DFT results

formula; symmetry; case; functional; remark; electron effective mass [m_0]
TaSbO₅; Pmc2₁, No. 26; -; LAK; doubtful; 0.88
ilmenite-type manganese titanate; -; shear strain of +1.12% between the [11̄00] and [112̄0] directions; PBE; doubtful; 2.46
HfZrO4; P21; -; PBE; -; 1.52
SnPbF₂Cl₂; P4mm, No. 99; -; PBEsol; -; 0.44
Zr3N2O3; Cmc21; -; AM05; -; 1.17
MoWS₄; P6̄m2, No. 187; +1.5% equibiaxial strain in (0001); PBE+D3(BJ); -; 0.65
Zn₄CdS₃Se₂; R3m, No. 160; -; optB88-vdW; -; 0.12
Sn₂SiGe₇C₁₀; C2, No. 5; shear strain of +2.25% between the [100] and [001] directions; GFN1-xTB (tight binding); -; 0.52
LaYAl2O6; R32; -; optB86b-vdW; -; 1.32
Bi₂ZnTe₄; -; two-dimensional crystal, biaxially strained in plane by +2.4%; GLLB-SC; doubtful; 0.27
Ga₃InSe₄; P3m1, No. 156; -; r2SCAN+rVV10; -; 0.13
Na5LiF6; C2/m; -1.5% uniaxial strain along [100], other dimensions held; PBEsol; -; 0.58